{"formula": "Fe₃GaB", "sg": "Pm3̄m, no. 221", "case": "spin-paired calculation", "xc": "WC", "remark": "doubtful", "density of states within about 0.4 eV of the Fermi energy [states/eV per atom]": 1.512}
{"formula": "FePd₂Pt", "sg": "Fmmm, no. 69", "case": "spin-paired calculation", "xc": "DFT (r2SCAN)", "density of states within about 0.4 eV of the Fermi energy [states/eV per atom]": 1.766}
{"formula": "NiFe", "sg": "Imma, no. 74", "experiment": "Fe0.5Ni0.5 (alloy, Fm-3m): ordered moment 2.54 μB (single crystal, for Fe, 300 K, disordered, neutron scattering)", "xc": "DFT-LDA", "density of states within about 0.4 eV of the Fermi energy [states/eV per atom]": 1.183, "spin polarization around the Fermi energy [%]": -21.58, "largest local magnetic moment (spin contribution) [Bohr magnetons]": 2.461}
{"formula": "Pb₅Ge₂Si₅", "sg": "P3m1, no. 156", "xc": "DFT-LDA", "density of states within about 0.4 eV of the Fermi energy [states/eV per atom]": 0.348}
{"formula": "Ti₈Si₅Ge₃", "sg": "Pm, no. 6", "case": "ε_[010] = +2%, uniaxial", "xc": "DFT (PBE)", "density of states within about 0.4 eV of the Fermi energy [states/eV per atom]": 0.700, "E(ε) − E(0) [meV atom⁻¹]": 2.055, "uniaxial tensile stress (negative in compression) [GPa]": 1.417}
{"formula": "Hf₅ZrN₆", "sg": "P6̄2m, no. 189", "case": "ε_[0001] = +0.75%, uniaxial", "xc": "DFT (PBE)", "density of states within about 0.4 eV of the Fermi energy [states/eV per atom]": 0.273, "E(ε) − E(0) [meV atom⁻¹]": 1.042, "uniaxial tensile stress (negative in compression) [GPa]": 3.590}
{"formula": "Ba₃Au₂", "sg": "R3̄, no. 148", "case": "(0001) biaxial strain, ε∥ = +2%, ε⊥ = 0", "xc": "DFT-LDA", "density of states within about 0.4 eV of the Fermi energy [states/eV per atom]": 0.845}
{"formula": "Si₅GeSb₈", "sg": "Pm, no. 6", "xc": "DFT (r2SCAN)", "density of states within about 0.4 eV of the Fermi energy [states/eV per atom]": 0.298}
{"formula": "elemental bismuth-II", "xc": "DFT (PBE)", "density of states within about 0.4 eV of the Fermi energy [states/eV per atom]": 0.576, "ΔE (vs. Pm3̄m phase) [meV atom⁻¹]": -4.53}
{"formula": "LiMo₂O₄", "sg": "Fd3̄m, no. 227", "xc": "DFT (PBEsol)", "density of states within about 0.4 eV of the Fermi energy [states/eV per atom]": 0.468}
{"formula": "TiVO₄", "sg": "Pc, no. 7", "case": "+3% isotropic strain within the (010) plane", "xc": "DFT (r2SCAN)", "density of states within about 0.4 eV of the Fermi energy [states/eV per atom]": 0.264, "largest local magnetic moment (spin contribution) [Bohr magnetons]": 1.046}
{"formula": "Ir₅CoAl₆", "sg": "Cmmm, no. 65", "xc": "DFT (PBE)", "density of states within about 0.4 eV of the Fermi energy [states/eV per atom]": 0.252, "spin polarization around the Fermi energy [%]": 25.30, "largest local magnetic moment (spin contribution) [Bohr magnetons]": 0.658}
{"formula": "TaTi₂C₂Si", "sg": "P3m1, no. 156", "xc": "DFT-LDA", "density of states within about 0.4 eV of the Fermi energy [states/eV per atom]": 0.332}
{"formula": "HfTiTa₂Nb₂C₆", "sg": "P3m1, no. 156", "case": "ε_[0001] = +1.2%, uniaxial", "xc": "DFT (PBEsol)", "density of states within about 0.4 eV of the Fermi energy [states/eV per atom]": 0.308, "E(ε) − E(0) [meV atom⁻¹]": 2.274, "uniaxial tensile stress (negative in compression) [GPa]": 5.504}
{"formula": "Sn₃V₂S₂Se₈", "sg": "P3m1, no. 156", "xc": "DFT (r2SCAN)", "density of states within about 0.4 eV of the Fermi energy [states/eV per atom]": 0.351, "spin polarization around the Fermi energy [%]": 73.28, "largest local magnetic moment (spin contribution) [Bohr magnetons]": 1.508}
{"formula": "WHf₂SiO₈", "sg": "Pm, no. 6", "xc": "WC", "remark": "doubtful: a missing or small moment may come from starting with too little spin, or none", "density of states within about 0.4 eV of the Fermi energy [states/eV per atom]": 0.211}
{"formula": "Ir2Al9", "sg": "P21/c", "xc": "DFT (PBE)", "density of states within about 0.4 eV of the Fermi energy [states/eV per atom]": 0.228}
{"formula": "C14 HfOs₂", "case": "uniaxial strain ∥ [112̄0]: +1.5%, transverse dimensions constant", "xc": "DFT (r2SCAN)", "density of states within about 0.4 eV of the Fermi energy [states/eV per atom]": 0.848, "E(ε) − E(0) [meV atom⁻¹]": 5.192, "uniaxial tensile stress (negative in compression) [GPa]": 6.466}
{"formula": "Ru₂RhAl₃", "sg": "Pmmm, no. 47", "xc": "rev-vdW-DF2", "remark": "doubtful", "density of states within about 0.4 eV of the Fermi energy [states/eV per atom]": 0.541}
{"formula": "Ge₁₁C", "sg": "P3m1, no. 156", "xc": "DFT (PBE)", "density of states within about 0.4 eV of the Fermi energy [states/eV per atom]": 0.121, "Hill shear modulus [GPa]": 43.99, "E_Hill [GPa]": 107.9, "single-crystal elastic constant C11 [GPa]": 124.5, "single-crystal elastic constant C12 [GPa]": 44.21, "single-crystal elastic constant C13 [GPa]": 22.64}
{"formula": "Na₂RuO₃", "sg": "C2/m, no. 12", "xc": "DFT (PBE)", "density of states within about 0.4 eV of the Fermi energy [states/eV per atom]": 0.411, "spin polarization around the Fermi energy [%]": -59.22, "largest local magnetic moment (spin contribution) [Bohr magnetons]": 1.422}
{"formula": "WMoNi₃Al₇", "sg": "P312, no. 149", "case": "constrained to the WMoPt₃Al₇ lattice", "xc": "DFT (PBE)", "density of states within about 0.4 eV of the Fermi energy [states/eV per atom]": 0.695}
{"formula": "PdAu₄Cu₃Sn₄", "sg": "C2/m, no. 12", "case": "ε_[010] = -0.8%, uniaxial", "xc": "DFT-LDA", "density of states within about 0.4 eV of the Fermi energy [states/eV per atom]": 0.314, "E(ε) − E(0) [meV atom⁻¹]": 0.509, "uniaxial tensile stress (negative in compression) [GPa]": -1.089}
{"formula": "Hf₃ZrN₄", "sg": "C2/c, no. 15", "xc": "LAK", "density of states within about 0.4 eV of the Fermi energy [states/eV per atom]": 0.271}